Calculated properties

When the aqueous-phase equilibrium with reactants [Cu(H2O)4]⁺ + NH3 and products [Cu(NH3)(H2O)2]⁺ + 2 H2O is calculated with PBE0-D3(BJ)/SMD//B3LYP-D4 with no outer waters (remark: the same calculation in ωB97M-V/SMD missed its lab check; the method's mean absolute error on like measurements is 8.8 log units), the log10 of the stability constant at 25 °C is 10.1.
When Al-site Ag at the [1-10] symmetric tilt Σ3 (112) grain boundary in CsCl-type RuAl (area per solute atom of 0.87 nm²) is calculated with RPBE (remark: not checked against measurements; a lower, rearranged form isn't counted), the change in Griffith work of interfacial separation per solute atom (Rice-Wang, negative if embrittling), solute at the energetically preferred site on either fracture surface is -1.06 eV.
When the gas-phase ion-pair formation e⁻ + AlCp → Al⁺ + Cp⁻ + e⁻ is calculated with B2GP-PLYP-D3(BJ)//ωB97X-D3(BJ) (remark: not checked against measurements), the thermodynamic energy threshold E_thr at 0 K is 8.05 eV.
We ran r2SCAN-D4//PBE0-D3(BJ) on the gas-phase reaction CH3I → CH3 + I and found that its BDE_298 is 215.7 kJ mol⁻¹.
When the Si-H pair (Si_Hf–H_i) in monoclinic ZrHfO4 in Pc, no. 7 (polar orthorhombic phase, Hf and Zr in alternate (001) planes, charge -1, atom: O with 1 Si at 1.66 Å and 2 Zr at 2.10 to 2.28 Å, 1.7 Å from the defect) is calculated with HSE06 ΔSCF on r2SCAN geometries (remark: such values missed their lab check), the O 1s BE shift referenced to the same crystallographic site in the pristine host is 1.00 eV and the O 1s core-level shift with respect to the site-averaged pristine bulk value is 0.76 eV.
When a Zn atom (neighbours O at 1.86, 1.88 and 1.89 Å; nearest metal Ga at 2.94 Å; 3.48 Å from the defect) at interstitial H (charge +1; as a hydroxyl; nearest metals Ga at 2.4 Å, In at 2.7 Å, Ga at 2.8 Å, Zn at 2.9 Å and In at 3.5 Å) in low-density non-crystalline InGaZnO4 (mass density 5.53 g/cm³) is calculated with LAK on r2SCAN geometries (remark: such values missed their lab check; a learned potential made the glass), the zinc-67 quadrupolar coupling C_Q is 56.7 MHz and the quadrupole asymmetry parameter η is 0.18.
We ran DFT (r2SCAN) on tetragonal (P42/nmc) Hf0.5Zr0.5O2 with Sb on 6.25% of the cation sites and compensating vacancies on 1.56% of the O sites (stress-free, one quasi-random Hf15Zr15Sb2O63 cell) (remark: not checked against measurements; the tetragonal cell is distorted, and is tetragonal only on average) and found that its average ion-clamped dielectric constant ε∞ is 4.97.
When the transition state of the gas-phase ligand exchange IrH(CO)4 + SiH2Cl2 → IrCl(CO)4 + SiH3Cl (singlet path) is calculated with ωB97X-D3(BJ), the forming Si–H bond length is 1.49 angstrom and the MBO(Si···H) for the bond being formed is 0.85.
When Si2H6 on 1 ML H-capped Si(111) (one H atop each top Si) (adsorbed without dissociation, 0.87/nm²) is calculated with r2SCAN+rVV10 (remark: some Bader basins are ill defined), the net Bader charge of the adsorbate is 0.00 e.
We ran r2SCAN+rVV10 on Zn-substituted polar orthorhombic Hf0.5Zr0.5O2 with Zn on 9.38% of cation sites and 4.69% of the O sites vacant to compensate it (σ = 0, single SQS configuration, Zr15Hf14Zn3O61) and found that its unit-cell volume per cation site is 33.29 Å³ and its ⟨δ_polar⟩ of the anions from fluorite sites is 0.242 angstrom.
We ran r2SCAN+rVV10//rev-vdW-DF2 on VZn3 in Pm-3m (remark: not checked against measurements) and found that its enthalpy of formation is -0.10 eV per atom.
We ran PBEsol (partly with r2SCAN force constants) + T-matrix on a F interstitial defect in alpha-Al2O3 in R-3c, no. 167 (q = -1) (remark: not checked against measurements; the defect's scattering is probably a little low; a weak resonance can come from the cell's size) and found that its phonon frequency at the scattering resonance is 5.1 THz.